| Compound | Symmetry | Functional | Result |
|---|---|---|---|
| CaNiPaS4 | P21/m | r²SCAN | nearest-neighbour bond length d(Ni–S) 2.15 Å; nearest-neighbour bond length d(Pa–S) 2.64 Å; nearest-neighbour bond length d(Ca–S) 2.78 Å |
| intermetallic TaNi$_{6}$Zn | P-6m2, No. 187 | r²SCAN | d$_{NN}$(Ni–Ni) 2.46 Å; nearest-neighbour bond length d(Ni–Zn) 2.53 Å; nearest-neighbour bond length d(Ta–Ni) 2.55 Å |
| strontium yttrium nickel silicide (SrYNi$_{2}$Si$_{4}$) | Amm2, No. 38 | r²SCAN | nearest-neighbour bond length d(Ni–Si) 2.24 Å; d$_{NN}$(Si–Si) 2.41 Å; nearest-neighbour bond length d(Y–Si) 3.04 Å; nearest-neighbour bond length d(Sr–Si) 3.09 Å |
| cesium lithium zinc chloride (CsLiZnCl$_{4}$) | P2$_{1}$/m, No. 11 | r²SCAN+rVV10 | nearest-neighbour bond length d(Zn–Cl) 2.22 Å; nearest-neighbour bond length d(Li–Cl) 2.33 Å; nearest-neighbour bond length d(Cs–Cl) 3.35 Å |
| thallium plutonium oxide (TlPu$_{3}$O$_{9}$) | P-1, No. 2 | r²SCAN+U | nearest-neighbour bond length d(Pu–O) 1.85 Å; nearest-neighbour bond length d(Tl–O) 2.60 Å |
| MnCrN2 | I-42d | r²SCAN | nearest-neighbour bond length d(Cr–N) 1.86 Å; nearest-neighbour bond length d(Mn–N) 2.00 Å |
| AcCu2GeSi | I4mm | r²SCAN | nearest-neighbour bond length d(Cu–Si) 2.44 Å; nearest-neighbour bond length d(Cu–Ge) 2.52 Å; nearest-neighbour bond length d(Ac–Cu) 3.28 Å |
| intermetallic LaZn$_{2}$Al | Cmcm, No. 63 | r²SCAN | d$_{NN}$(Zn–Zn) 2.52 Å; nearest-neighbour bond length d(Zn–Al) 2.78 Å; nearest-neighbour bond length d(La–Zn) 3.10 Å |
| intermetallic Sr$_{2}$NiCu$_{6}$Zn | C2/m, No. 12 | r²SCAN | d$_{NN}$(Cu–Cu) 2.40 Å; nearest-neighbour bond length d(Ni–Cu) 2.41 Å; nearest-neighbour bond length d(Cu–Zn) 2.45 Å; nearest-neighbour bond length d(Sr–Cu) 3.05 Å |
| Co$_{19}$Si$_{8}$B$_{4}$ | C2, No. 5 | r²SCAN | d$_{NN}$(B–B) 2.08 Å; nearest-neighbour bond length d(Co–B) 2.11 Å; nearest-neighbour bond length d(Co–Si) 2.20 Å |
| Sr2Rh3CuSn4 | P-4m2 | r²SCAN | nearest-neighbour bond length d(Cu–Sn) 2.63 Å; nearest-neighbour bond length d(Rh–Sn) 2.63 Å; nearest-neighbour bond length d(Sr–Rh) 3.43 Å |
| MoTeSe | R3m, No. 160 | r²SCAN+rVV10 | nearest-neighbour bond length d(Mo–Se) 2.54 Å; nearest-neighbour bond length d(Mo–Te) 2.71 Å |